{"formula": "strontium calcium tin nitride (Sr4Ca3Sn3N2)", "sg": "Cmmm, no. 65", "xc": "r²SCAN", "interband ε2 (0.5 eV)": 7.9, "interband ε2 (0.75 eV)": 4.5, "interband ε2 (1 eV)": 4.8, "interband ε2 (1.25 eV)": 12, "interband ε2 (1.5 eV)": 12, "interband ε2 (2 eV)": 11}
{"formula": "SrSc4Au5", "sg": "P4/mmm", "xc": "r²SCAN", "interband ε2 (3 eV)": 8.0, "interband ε2 (5 eV)": 6.9}
{"formula": "Rb3Sn4Br12", "sg": "Im-3", "xc": "r2SCAN+rVV10", "interband ε2 (0.5 eV)": 0.25, "interband ε2 (0.75 eV)": 0.14, "interband ε2 (1 eV)": 0.08, "interband ε2 (1.25 eV)": 0.05, "interband ε2 (1.5 eV)": 0.03, "interband ε2 (2 eV)": 0.14}
{"formula": "ordered Mg0.5Zn2.5Au2", "sg": "C2/m, no. 12", "xc": "r²SCAN", "interband ε2 (0.5 eV)": 77, "interband ε2 (0.75 eV)": 50, "interband ε2 (1 eV)": 49, "interband ε2 (1.25 eV)": 39, "interband ε2 (1.5 eV)": 26, "interband ε2 (2 eV)": 19}
{"formula": "niobium(IV) oxide (NbO2)", "sg": "C2, no. 5", "xc": "r²SCAN", "interband ε2 (0.5 eV)": 5.4, "interband ε2 (0.75 eV)": 5.1, "interband ε2 (1 eV)": 9.8, "interband ε2 (1.25 eV)": 6.1, "interband ε2 (1.5 eV)": 3.9, "interband ε2 (2 eV)": 3.9}
{"formula": "Y2Mg2Cu15", "sg": "R-3m", "xc": "r²SCAN", "interband ε2 (0.5 eV)": 124, "interband ε2 (0.75 eV)": 62, "interband ε2 (1 eV)": 29, "interband ε2 (1.25 eV)": 19, "interband ε2 (1.5 eV)": 12, "interband ε2 (2 eV)": 10}
{"formula": "Ba5Mg4Ag", "sg": "P4/mmm", "xc": "r²SCAN", "interband ε2 (0.5 eV)": 40, "interband ε2 (0.75 eV)": 30, "interband ε2 (1 eV)": 17, "interband ε2 (1.25 eV)": 9.0, "interband ε2 (1.5 eV)": 7.2, "interband ε2 (2 eV)": 12}
{"formula": "yttrium scandium sulfide (YSc2S3)", "sg": "Immm, no. 71", "xc": "r²SCAN", "interband ε2 (3 eV)": 1.4, "interband ε2 (5 eV)": 4.4}
{"formula": "strontium rhodium silicide (SrRh3Si7)", "sg": "R-3c, no. 167", "xc": "r²SCAN", "interband ε2 (3 eV)": 20, "interband ε2 (5 eV)": 15}
{"formula": "Ca2Pt3Au4", "sg": "Fmmm", "xc": "r²SCAN", "interband ε2 (3 eV)": 11, "interband ε2 (5 eV)": 5.4}
{"formula": "Mn2CuSb3", "sg": "P-4m2", "xc": "r²SCAN", "interband ε2 (3 eV)": 19, "interband ε2 (5 eV)": 8.7}
{"formula": "intermetallic Ni2FeAl", "sg": "I4/mmm, no. 139", "xc": "r²SCAN", "interband ε2 (0.5 eV)": 25, "interband ε2 (0.75 eV)": 16, "interband ε2 (1 eV)": 10, "interband ε2 (1.25 eV)": 8.3, "interband ε2 (1.5 eV)": 8.8, "interband ε2 (2 eV)": 17}
{"formula": "intermetallic SrMgAg2Au4", "sg": "R-3m, no. 166", "xc": "r²SCAN", "interband ε2 (0.5 eV)": 52, "interband ε2 (0.75 eV)": 57, "interband ε2 (1 eV)": 43, "interband ε2 (1.25 eV)": 25, "interband ε2 (1.5 eV)": 17, "interband ε2 (2 eV)": 13}
{"formula": "intermetallic Sr2Ru5Ga9", "sg": "I4/mmm, no. 139", "xc": "r²SCAN", "interband ε2 (3 eV)": 13, "interband ε2 (5 eV)": 10}
{"formula": "ZrPd9Bi2", "sg": "P4/mmm", "xc": "r²SCAN", "interband ε2 (3 eV)": 15, "interband ε2 (5 eV)": 7.3}
{"formula": "intermetallic Y2RhPtAl4", "sg": "Amm2, no. 38", "xc": "r²SCAN", "interband ε2 (0.5 eV)": 48, "interband ε2 (0.75 eV)": 35, "interband ε2 (1 eV)": 24, "interband ε2 (1.25 eV)": 16, "interband ε2 (1.5 eV)": 20, "interband ε2 (2 eV)": 18}